formula  space group  case  functional  remark  result  measured
monoclinic In2Ti5  C2/m  Ga_In, on 1 of 8 sublattice sites  DFT (LDA)  doubtful: it includes the strain energy of another functional's geometry  substitution energy -0.60 eV  -
rhombohedral FeThH6  R-3m  neutral Fe_Th, 32 atoms per supercell  DFT-r2SCAN  -  net spin moment of the cell 3.998 μB; largest spin moment on one atom 3.371 μB  -
hexagonal GaPdSc  P-6m2  (11-20)-oriented surface, 13.1 Å thick  r²SCAN+SOC  -  work function 4.35 eV  -
trigonal Mn2TiO6  P-31m  -  DFT-HSE06  not the ground state  magnetic moment 0.67 μB/atom  -
SrLiCuO2  P-4m2  -  SevenNet-0 (machine-learned potential)  -  volume 14.6 Å³/atom  -
tetragonal YMgGe  I4/mmm  (001)-oriented surface, 7.6 Å thick  AM05  -  density of states within about 0.2 eV of the Fermi level 0.204 states/eV per atom  -
Ti4AuC2Sb  P-6m2  neutral Au-on-Sb antisite, 32-atom cell  DFT-r2SCAN  -  mean outward shift of the defect site's first shell of neighbours -0.002 Å; largest shift of a host atom 0.038 Å  -
monoclinic WHf3C4  C2/m  (010)-oriented surface, 4.8 Å thick  DFT-r2SCAN  -  mean distance to the nearest neighbour 2.151 Å; distance between the film's outermost nuclei 3.368 Å; shortest distance between two atoms 2.027 Å  -
orthorhombic Ag3FeF7  Cmmm  -  AM05  not the ground state  density of states within about 0.4 eV of the Fermi level 0.545 states/eV per atom; spin polarisation near the Fermi level 33.68 %; largest spin moment on one atom 3.993 μB  -
Ni5Pt2Fe2  -  film, in (100) orientation,, thickness ≈ 12 Å, indices referred to the ordered cell, Mn substituted for the outermost Ni  DFT (LDA)  -  magnetic moment 1.60 μB/atom  -
Li2ZnGeS4  Pc  In substituting for Ge, 1 in 4  DFT-HSE06  doubtful: it includes the strain energy of another functional's geometry  substitution energy 1.64 eV  -
WIr5Al4  P4/mmm  -  DFT-HSE06  -  computed band gap 0.00 eV  -
monoclinic Ga8Ag3Y3  C2/m  Sc_Y (17-fold site), on 1 of 6 sublattice sites  DFT (LDA)  doubtful: it includes the strain energy of another functional's geometry  substitution energy 0.50 eV  -
Sr4CaTe5  I4/mmm  -  DFT-r2SCAN  -  lattice constant a 4.703 Å; lattice constant c 33.19 Å  -
η-Fe5Si3  -  Ir_Si, on 1 of 12 sublattice sites  DFT-r2SCAN  doubtful: the cells may differ in a second way, such as a distortion that only some of them made, so their differences needn't come from the stated change  density of states within about 0.4 eV of the Fermi level 0.588 states/eV per atom; spin polarisation near the Fermi level -49.30 %; net spin moment of the cell 41.66 μB; largest spin moment on one atom 2.940 μB  -
rhombohedral Ga2Rh3S2  R-3m  -  DFT-HSE06  -  density of states within about 0.4 eV of the Fermi level 0.293 states/eV per atom; shear modulus (Hill average) 62.74 GPa; Young's modulus (Hill average) 161.2 GPa; elastic constant C11 235.4 GPa; elastic constant C12 81.78 GPa; elastic constant C13 76.67 GPa  -
2H-BaNiO3  P63/mmc  -  DFT-r2SCAN  -  computed widest gap near the Fermi level 1.663 eV; computed gap between filled and empty levels 1.663 eV  -
monoclinic Zn4Au4ScYSr2  C2/m  -  SOGGA11  -  density of states within about 0.4 eV of the Fermi level 0.702 states/eV per atom  -
tetragonal SnMg2SiP4  I-4  (100)-oriented surface, 14.5 Å thick  DFT-r2SCAN  -  surface energy 1.05 J/m2  -
hexagonal LaFI2  P6_3/mmc  two-dimensional (2D) nanosheet, 1 ML  rev-vdW-DF2  -  computed band gap 2.62 eV  -
orthorhombic Ga2Pd3Mg3  Cmcm  (001)-oriented surface, 13.1 Å thick  DFT-HSE06  -  work function 4.31 eV  -
YMn6Ge6  P6/mmm  (10-11) surface, 7.7 Å film  DFT (LDA)  -  work function 4.33 eV  -
Nb3B2  P4/mbm  (101) surface, 5.8 Å film  HISS  -  computed band gap 0.00 eV  bulk Nb3B2 (P4/mbm): band gap 0 eV (metallic, no gap)
Sc4Te3Se  C2/m  -  DFT-r2SCAN  -  density of states within about 0.4 eV of the Fermi level 0.681 states/eV per atom; energy of mixing from ScTe and ScSe in the P63/mmc structure 36.10 meV/atom  -
1T'-tantalum ditelluride  C2/m  -  rVV10  -  bulk modulus 42 GPa  -
TaNO  C2/m  (001) surface, 19.2 Å film  DFT-PBEsol  -  surface energy 1.26 J/m2  -
L12 TaRh3  Pm-3m  (111) surface, 6.7 Å film  DFT-PBEsol  -  work function 5.13 eV  -
monoclinic WNbTe4  Cm  -  r²SCAN+rVV10  -  density of states within about 0.2 eV of the Fermi level 0.467 states/eV per atom  -
tetragonal zircon bismuth vanadate  -  (100)-oriented surface, 7.3 Å thick  DFT-r2SCAN  -  ionization potential 7.68 eV  -
tetragonal W2VGe3Si3  I4mm  (110)-oriented surface, 6.8 Å thick  DFT-PBEsol  -  work function 4.35 eV  -
monoclinic Sn2CdPb3Te6  Pm  -  DFT-r2SCAN  -  density of states within about 0.4 eV of the Fermi level 0.072 states/eV per atom  -
orthorhombic CuPt3  Cmmm  neutral Cu_Pt (next to 2 Cu and 10 Pt), platinum-rich, 32 atoms/cell  DFT-HSE06  doubtful: it includes the strain energy of another functional's geometry  formation energy 0.84 eV  -